When bis(ethylbenzene)molybdenum adsorbed on a full inhibitor layer of trimethoxy(propyl)silane (bound by Si(nPr)(OMe)3 → SiC5H13O2* + CH2O* + ½ H2; 2.0 per nm²) on W (110), bare (at a gas pressure of 10 Pa, in a 1.48 nm² simulation cell) is calculated with transition-state theory on optB88-vdW//r²SCAN+rVV10 (remark: not checked against measurements; the reference layer relaxed to a lower form; with estimated vibrations), the log10 of the equilibrium site occupancy (fraction of sites) by the intact molecule at 250 °C, neglecting reactions is -5.0.

We ran transition-state theory on optB88-vdW//r²SCAN+rVV10 on HfCl4 adsorbed on a full inhibitor layer of HCOOH (bound by HCOOH + OH* → CHO2* + H2O; 4.1 per nm²) on a-SiO₂ with an OH site density of 4.1 sites/nm² (at a gas pressure of 10 Pa, in a 1.45 nm² simulation cell) (remark: not checked against measurements; one patch of a glass that a learned potential made; the slab has a lower form; with estimated vibrations) and found that its log10 of the equilibrium site occupancy (fraction of sites) by the intact molecule at 250 °C, neglecting reactions is -1.6.

When MoO2Cl2 adsorbed on a full inhibitor layer of (dimethylamino)trimethylsilane (bound by SiMe3(NMe2) + H* → SiC3H9* + C2H7N; 3.9 per nm²), less one molecule per cell, on a-Ta₂O₅ with an OH site density of 4.7 sites/nm² (at a gas pressure of 10 Pa, in a 1.27 nm² simulation cell) is calculated with transition-state theory on optB88-vdW//r²SCAN+rVV10 (remark: not checked against measurements; one patch of a glass that a learned potential made; the slab has a lower form; with estimated vibrations), the log10 of the equilibrium site occupancy (fraction of sites) by the intact molecule at 400 °C, neglecting reactions is -7.3.

When bis(ethylbenzene)molybdenum adsorbed on a-Al₂O₃ with an OH site density of 7.2 sites/nm² (at a gas pressure of 10 Pa, in a 2.22 nm² simulation cell) is calculated with transition-state theory on optB88-vdW//r²SCAN+rVV10 (remark: not checked against measurements; one patch of a glass that a learned potential made; the slab has a lower form), the log10 of the equilibrium site occupancy (fraction of sites) by the intact molecule at 250 °C, neglecting reactions is -2.5.

We ran transition-state theory on r²SCAN+rVV10 on MoOCl4 adsorbed on a full inhibitor layer of acetylacetone (enol) (bound by Hacac → C5H7O2* + ½ H2; 3.3 per nm²) on Mo (110), bare (at a gas pressure of 10 Pa, in a 1.54 nm² simulation cell) (remark: not checked against measurements; each molecule is taken to wait as the bound ion; the adsorbed precursor is ionized, so this holds only at about one per cell; with estimated vibrations) and found that its log10 of the equilibrium site occupancy (fraction of sites) by the intact molecule at 400 °C, neglecting reactions is 0.0.

When tricarbonyl(2,3-dimethylbutadiene)ruthenium adsorbed on a full inhibitor layer of aniline (bound by aniline → C6H6N* + ½ H2; 1.9 per nm²) on bare Ru(0001) (1.57 nm² cell, gas at 10 Pa) is calculated with transition-state theory on r²SCAN+rVV10 (remark: not checked against measurements; it binds more strongly between the inhibitors; with estimated vibrations), the log10 of the equilibrium site occupancy (fraction of sites) by the intact molecule at 250 °C, neglecting reactions is -6.9.

When tetrakis(ethylmethylamido)hafnium adsorbed on a-MoO₃ surface (4.1 OH nm⁻²) representing the native oxide of molybdenum (at a gas pressure of 10 Pa, in a 1.46 nm² simulation cell) is calculated with transition-state theory on r²SCAN+rVV10 (remark: not checked against measurements; an electron probably moves on adsorption; one patch of a glass that a learned potential made), the log10 of the equilibrium site occupancy (fraction of sites) by the intact molecule at 250 °C, neglecting reactions is 0.0.

We ran transition-state theory on rev-vdW-DF2//r²SCAN+rVV10 on 1-octanethiol adsorbed on TiN(100) (clean surface) (at a gas pressure of 10 Pa, in a 1.78 nm² simulation cell) (remark: not checked against measurements) and found that its log10 of the equilibrium site occupancy (fraction of sites) by the intact molecule at 250 °C, neglecting reactions is -3.2.

When bis(ethylcyclopentadienyl)ruthenium adsorbed on a full inhibitor layer of (dimethylamino)trimethylsilane (bound by SiMe3(NMe2) + H* → SiC3H9* + C2H7N; 2.7 per nm²), less one molecule per cell, on amorphous WO3 with 4.1 OH per nm² (a model of tungsten's native oxide) (1.46 nm² cell, gas at 10 Pa) is calculated with transition-state theory on HSE06-D3(BJ)//r²SCAN+rVV10 (remark: not checked against measurements; one patch of a glass that a learned potential made; with estimated vibrations), the log10 of the equilibrium site occupancy (fraction of sites) by the intact molecule at 250 °C, neglecting reactions is -5.4.

When (1,3-cyclohexadiene)(p-cymene)ruthenium adsorbed on a-TiO₂ with an OH site density of 4.1 sites/nm² (at a gas pressure of 10 Pa, in a 1.46 nm² simulation cell) is calculated with transition-state theory on HSE06-D3(BJ)//r²SCAN+rVV10 (remark: not checked against measurements; one patch of a glass that a learned potential made), the log10 of the equilibrium site occupancy (fraction of sites) by the intact molecule at 250 °C, neglecting reactions is -0.8.

When HfI4 adsorbed on a full inhibitor layer of ethanol (bound by EtOH + OH* → C2H5O* + H2O; 5.9 per nm²), less one molecule per cell, on a-HfO₂ with an OH site density of 6.7 sites/nm² (at a gas pressure of 10 Pa, in a 1.19 nm² simulation cell) is calculated with transition-state theory on ωB97M-V//r²SCAN+rVV10 (remark: not checked against measurements; one patch of a glass that a learned potential made; with estimated vibrations), the log10 of the equilibrium site occupancy (fraction of sites) by the intact molecule at 250 °C, neglecting reactions is -6.0.

We ran transition-state theory on HSE06-D3(BJ)//r²SCAN+rVV10 on tricarbonyl(trimethylenemethane)ruthenium adsorbed on 4H-SiC(0001), with one OH on each top Si atom (0.98 nm² cell, gas at 10 Pa) (remark: not checked against measurements; on the hexagonally stacked one of this polytype's two terraces) and found that its log10 of the equilibrium site occupancy (fraction of sites) by the intact molecule at 250 °C, neglecting reactions is -9.0.

We ran transition-state theory on HSE06-D3(BJ)//r²SCAN+rVV10 on bis(ethylcyclopentadienyl)ruthenium adsorbed on a full inhibitor layer of butyltrihydroxysilane (bound by Si(nBu)(OH)3 + NH2* → SiC4H11O3* + NH3; 3.4 per nm²), less one molecule per cell, on amorphous Si3N4 with 4.3 NH2 and 4.3 NH per nm² (1.16 nm² cell, gas at 10 Pa) (remark: not checked against measurements; one patch of a glass that a learned potential made; the reference layer relaxed to a lower form; the slab has a lower form; with estimated vibrations) and found that its log10 of the equilibrium site occupancy (fraction of sites) by the intact molecule at 250 °C, neglecting reactions is -2.8.

We ran transition-state theory on rev-vdW-DF2//r²SCAN+rVV10 on tricarbonyl(trimethylenemethane)ruthenium adsorbed on a full inhibitor layer of butylphosphonic acid (bound by BuPO3H2 + OH* → PC4H10O3* + H2O; 5.6 per nm²), less one molecule per cell, on Cu₂O(100) with bridging OH at an areal density of 5.6/nm², standing in for copper's native oxide (at a gas pressure of 10 Pa, in a 1.43 nm² simulation cell) (remark: not checked against measurements; the reference layer relaxed to a lower form; with estimated vibrations) and found that its log10 of the equilibrium site occupancy (fraction of sites) by the intact molecule at 250 °C, neglecting reactions is -9.3.

We ran transition-state theory on optB88-vdW//r²SCAN+rVV10 on SiHCl3 adsorbed on chlorine-passivated Si₀.₅Ge₀.₅(100)-(2×1) surface with a single Cl on every dimer atom (at a gas pressure of 10 Pa, in a 1.22 nm² simulation cell) (remark: not checked against measurements; one random arrangement of the alloy) and found that its log10 of the equilibrium site occupancy (fraction of sites) by the intact molecule at 250 °C, neglecting reactions is -9.1.

We ran transition-state theory on optB88-vdW//r²SCAN+rVV10 on dichlorobis(cyclopentadienyl)hafnium adsorbed on a full inhibitor layer of acetylacetone (enol) (bound by Hacac → C5H7O2* + ½ H2; 2.7 per nm²) on Cu (111), bare (at a gas pressure of 10 Pa, in a 1.48 nm² simulation cell) (remark: not checked against measurements; the inhibitors move aside, over an unknown barrier; with estimated vibrations) and found that its log10 of the equilibrium site occupancy (fraction of sites) by the intact molecule at 250 °C, neglecting reactions is -4.7.